Task: estimate the PBEsol result for TaNbO5 (Pm) (at 2.5 GPa).
Answer: volume 14 Å³/atom